{"compound": "Mg6RhGa2", "space_group": "P-62m", "method": "r²SCAN", "Rh-4d N(E_F) per eV per Rh atom": 0.21, "Ga-4s N(E_F) per eV per Ga atom": 0.044, "Ga-4p N(E_F) per eV per Ga atom": 0.48}
{"compound": "Y11Co4Zn9", "space_group": "Cmmm", "method": "r²SCAN", "Y-4d N(E_F) per eV per Y atom": 0.75, "Co-3d N(E_F) per eV per Co atom": 0.22, "Zn-3d N(E_F) per eV per Zn atom": 0.012}
{"compound": "ZrTi2Co3", "space_group": "P4/mmm", "method": "r²SCAN", "Zr-4d N(E_F) per eV per Zr atom": 0.90, "Ti-3d N(E_F) per eV per Ti atom": 0.60, "Co-3d N(E_F) per eV per Co atom": 0.20}
{"compound": "YCu2Ge2", "space_group": "P4/nmm", "method": "r²SCAN", "Y-4d N(E_F) per eV per Y atom": 0.52, "Cu-3d N(E_F) per eV per Cu atom": 0.14, "Ge-4s N(E_F) per eV per Ge atom": 0.050, "Ge-4p N(E_F) per eV per Ge atom": 0.37}
{"compound": "Ni6AuZnN2", "space_group": "Fm-3m", "method": "r²SCAN", "Ni-3d N(E_F) per eV per Ni atom": 1.06, "Au-5d N(E_F) per eV per Au atom": 0.088, "Zn-3d N(E_F) per eV per Zn atom": 0.003, "N-2p N(E_F) per eV per N atom": 0.44}
{"compound": "RhPt7", "space_group": "Fm-3m", "method": "r²SCAN", "Rh-4d N(E_F) per eV per Rh atom": 1.93, "Pt-5d N(E_F) per eV per Pt atom": 1.25}
{"compound": "La2NiRh4P3", "space_group": "P-4m2", "method": "r²SCAN", "La-5d N(E_F) per eV per La atom": 0.45, "La-4f N(E_F) per eV per La atom": 0.070, "Ni-3d N(E_F) per eV per Ni atom": 1.48, "Rh-4d N(E_F) per eV per Rh atom": 0.66, "P-3p N(E_F) per eV per P atom": 0.27}
{"compound": "TaRhGe", "space_group": "P-6m2", "method": "r²SCAN", "Ta-5d N(E_F) per eV per Ta atom": 0.34, "Rh-4d N(E_F) per eV per Rh atom": 0.17, "Ge-4s N(E_F) per eV per Ge atom": 0.010, "Ge-4p N(E_F) per eV per Ge atom": 0.067}